Calculated properties

rev-vdW-DF2 run on bare Ta(110) surface, ordered monolayer of the carboxylic acid C7HF5O2 (R-COOH → RCOO* + ½ H2, R = pentafluorophenyl), 3.72 molecules per nm², 2 per cell (remark: this kind of calculation missed its lab check; such tilts were far too large; a carboxylate has bent over, and binds through its carbon too) finished: average cant angle of the tails, measured from the surface normal = 14.5 °
r²SCAN+rVV10 run on bare Ge(100) with asymmetric dimers in a p(2×2) arrangement, reaction WF6 → WF5* + F* (dissociative adsorption), 1.28 nm² cell (remark: this method missed its lab check on barriers; a lower path may exist; the saddle covers only part of the step) finished: activation energy from the adsorbed state = 0.32 eV, E_TS relative to separated reactants = -0.37 eV, reverse barrier (from the adsorbed state) = 0.26 eV, energetic span δE, max(E_j − E_i) with state j after state i = 0.32 eV
rev-vdW-DF2 run on the reaction CH3C* → CH3* + C* on Al-terminated NiAl(100) finished: breaking C–C bond length in the transition state = 2.12 Å, abs(ν_imag) at the TS, rigid slab = 473 cm⁻¹, q_ads(TS), net Bader charge = -2.48 e, zero-point energy contribution to the forward activation barrier = -0.09 eV
r²SCAN + T-matrix and Boltzmann transport run on 4H-carborundum (P6_3mc, No. 186), substitutional Ir on the C site, 4H polytype, quasi-cubic (k) C site, charge -1, Ir relaxed off the site, no free-carrier scattering, averaged over directions (remark: this method missed its lab check on dopants that give free carriers; the defect's scattering is probably a little low; rough, as it's largely extrapolated to long waves) finished: κ_ph (T = 300 K, n_def = 1 × 10²¹ cm⁻³) = 31.4 W/m-K